Cd4Hg3Te7 in C2, S substituting for Te (site 5 of 7), 1 in 14 by HSE06 → ΔE_sub -0.2 eV
Hf2ZrTiS8 in P1, substitutional As on the S site (AsS) (site 8 of 8), 1/16 substitution by r²SCAN+D3(BJ)-ATM (remark: doubtful) → ΔE_sub 3.0 eV